r2SCAN+U predicts that tetragonal VTiMg30O32 (P4/mmm) has a cell volume per atom of 9.4 A^3/atom.